Within r²SCAN+rVV10, Ag2CdSiTe3S in Cm is found to have an RMS atomic displacement (S, a axis, 298 K) of 0.115 Å, an rms vibrational amplitude of S in the b direction at 298 K of 0.145 Å and a root-mean-square displacement of sulfur along the c axis at 298 K of 0.116 Å. the amorphous SrxMg1−xO (x = 0.8)–4H-SiC interface was studied in r²SCAN with hybrid band edges (remark: a learned potential made the glass; this method failed a lab check: barrier for electrons), where its E_c(insulator) - E_c(semiconductor) equals -0.021 eV. Within r²SCAN + SOC, beta-GaS is found to have an intrinsic conductivity per unit relaxation time (σ/τ) at T = 900 K of 8.9e-05 ×10¹⁸ per Ω m s. Au-197 Mossbauer data on SrAuSb in P-6m2 was studied in r²SCAN+rVV10, where its Au quadrupole splitting equals 4.09 mm/s, its V_zz at the Au nucleus equals 38.6 ×10²¹ V/m² and its asymmetry parameter of the electric field gradient at Au equals 0.00.